Calculated properties

ZnTe (F-43m), cleavage on the (100) plane, cleavage between adjacent Zn and Te planes spaced 1.53 Å apart by DFT-r2SCAN → density of broken bonds 10.7 per nm², longitudinal elastic stiffness along the plane's normal 72 GPa